Calculated properties

compound; symmetry; case; method; remark; specific surface energy [J m⁻²]
WVO4; Pmn21; (100) surface, 7.0 Å thin film; r²SCAN+rVV10; doubtful: it includes the strain energy of another functional's geometry; 1.83